Q: What does r2SCAN+rVV10 give for a neutral oxygen monovacancy (site 2 of 3) in LiBa₅Nb₄O₁₅ in R3̄m, #166 (25 atoms per supercell, pure elements as reference)?
A: The formation energy is 6.1 eV.

Task: estimate the HSE06 result for a neutral germanium monovacancy (site 1 of 5) in Sn₂Ge₅Se₂Te₅ in Cm, #8 (42 atoms per supercell, pure elements as reference) (remark: doubtful: it includes the strain energy of another functional's geometry).
Answer: formation energy 0.5 eV